{"formula": "N2 adsorbate on Ir(111) precovered with ethylcyclopentadienyl at an areal density of 1.9 nm⁻²", "case": "slab cell with a surface area of 1.61 nm²", "xc": "rev-vdW-DF2", "net Bader charge of the adsorbate [e]": -0.28, "adsorption-induced work function change [eV]": 0.11, "top harmonic vibrational frequency of the adsorbed species [1/cm]": 2084}
{"formula": "single Pt atom adsorbed on the Cu(110) surface at a biaxial tensile strain of 3%", "xc": "PBEsol", "remark": "the same calculation in r2SCAN+rVV10 missed its lab check on metal adatoms; the adatom is metastable, as it's lower once it enters or rearranges the surface", "adatom binding energy relative to the free atom (negative = bound) [eV]": -6.043}
{"formula": "β-Ga2O3", "case": "substitutional phosphorus impurity at the oxygen site (P_O), O site with 4 Ga ligands, mean bond length 2.01 Å, net spin moment 0 μB when the charge is +5 and 1 μB when it is +4", "xc": "DD-r2SCAN", "remark": "it has rearranged away from the named sites; the same atoms are lower as another defect; one charge is never the lowest (negative U); an unsure charge correction; the carrier changes its orbital on the way; from an extrapolated curve; such barriers missed their lab check, and real ones can be far lower", "classical barrier to electron trapping by the defect in charge state +5, from configuration-coordinate curves [eV]": 0.00, "Marcus activation energy for electron capture by the defect in charge state +5 [eV]": 0.00}
{"formula": "Al2O3 on GaN(0001)", "case": "O atom (bonded to 1 H at 0.97 Å and 2 Al at 1.81 to 2.01 Å; bonded to the added H; 2.9 Å into the amorphous Al2O3 from the interface at the Ga face (0001) of GaN) at interstitial H (charge +1; 2.6 Å into the amorphous Al2O3 from the interface at the Ga face (0001) of GaN) in a stack", "xc": "HSE06 ΔSCF", "remark": "atoms' shifts narrowly missed their lab check; one small model of the interface; the glass has partly ordered", "O 1s core-level shift (CLS) referenced to the same atom in the defect-free cell [eV]": 2.59}
{"formula": "supported Zn_4 cluster on the θ-TaN(0001) surface with a complete NH layer in the next N positions", "case": "lowest total energy among the structures sampled, no cluster-surface reaction", "xc": "PBEsol", "remark": "the same calculation in r2SCAN+rVV10 missed its lab check; a larger cell may hold a lower, longer shape; an idealized termination", "Eb/n relative to isolated adatoms (positive = attractive) [eV]": 0.39, "energy per atom above the bulk-metal reference [eV]": 1.06, "cohesive energy per atom of the adsorbed cluster, including its bonding to the surface, vs. free atoms (positive = bound) [eV]": 0.52}
{"formula": "amorphous multicomponent oxide with In, Ga and Zn cations in a mole ratio of 3:1:1", "case": "O atom (of those within 4 Å) whose 1s level changes most at an O vacancy (charge +2)", "xc": "r2SCAN with a full core hole", "remark": "such values missed their lab check; a learned potential made the glass; some sites aren't minima in HSE06; some sites include a lasting rearrangement of the glass", "E_onset(defect) − E_onset(defect-free) for the O K edge of the same atom, averaged over 34 sites [eV]": -0.10, "defect-induced shift of the O K-edge XAS onset for the same atom (lowest of 34 sites) [eV]": -1.27, "O K-edge absorption onset shift relative to the same atom without the defect, maximum over 34 sites [eV]": 0.69, "spread (1 s.d.) of the X-ray absorption onset shift at the oxygen K edge among 34 sites [eV]": 0.39, "averaged shift in the absorption threshold energy of the O K edge relative to the same atom without the defect, 5 sites bonded to 2 In, 1 Ga and 1 Zn [eV]": -0.04}
{"formula": "near-interfacial N_i defect in a SiO2/Si3N4 stack", "case": "depth of 1.2 Å in amorphous SiO2 from interface 1, 1 N neighbor(s) in charge state +3, 3 Si neighbor(s) in charge state -3", "xc": "HSE06", "remark": "one site in one model; its rebonding leaves an atom further out short of a bond", "net spin magnetic moment in charge state +3 [μ_B]": 0.00, "length of the shortest bond formed by the N atom, with N, in the +3 charge state [angstrom]": 1.088, "IAO atomic charge of N for the defect in charge state +3 [e]": 0.22}
{"formula": "RP-phase Sr5Ti4O13 with 1 Pb_Sr per 2 f.u.", "case": "zero-stress equilibrium geometry, P1 symmetry", "xc": "r2SCAN+rVV10", "remark": "not checked against measurements", "VBM O fraction": 0.63, "VBM Pb fraction": 0.32, "normalized projection of the CBM onto Ti atoms": 0.95}
{"formula": "Cl on N's site beside Cl on N's site in free-standing monolayer h-BN", "xc": "HSE06", "remark": "a lower bound, as the guest's own compounds aren't counted; not checked against measurements", "E_f (q = 0, B-rich, μ_Cl from Cl2 gas) [eV]": 2.60, "E_f (q = 0, N-rich, μ_Cl from Cl2 gas) [eV]": 7.94}
{"formula": "gaseous La(OEt)3", "case": "name: triethoxolanthanum", "xc": "ωB97M-V//ωB97X-D3(BJ)", "proportion of O 2p character in the vertically ionised molecular orbital [%]": 73, "proportion of H 1s character in the vertically ionised molecular orbital [%]": 16, "proportion of C 2p character in the vertically ionised molecular orbital [%]": 6, "r.m.s. radius of the orbital that loses an electron on vertical ionisation [angstrom]": 1.6}
{"formula": "β-Si3N4", "sg": "P63/m", "case": "Ge on Si's site next to Hf on Si's site, net spin 1 μB at charge -1 and 0 μB at charge -2, in a metastable form at charge -2", "xc": "r²SCAN", "remark": "one charge is never the lowest (negative U); this method missed its lab check", "ε(2-/-) − Ev [eV]": 4.46, "Ec − ε(2-/-) [eV]": 0.52}
{"formula": "SnO2 with an amorphous structure", "case": "reaction Sn-O + NH3 → Sn-NH2 + H-O of one molecule with one Sn-O bond, activated complex, typical 2.12 Å Sn–O bond, attacked Sn bonded to 6 O, the O that leaves bonded to 4 Sn at 95°, 100° and 117° to the bond", "xc": "r2SCAN+rVV10", "remark": "a learned potential made the glass; other bonds change too", "Bader charge on the attacked Sn atom [e]": 2.54, "Bader charge on the leaving O atom [e]": -1.28, "atoms-in-molecules (AIM) net charge of the molecule's nitrogen [e]": -1.39, "net atomic charge of the transferred H from Bader analysis [e]": 0.58}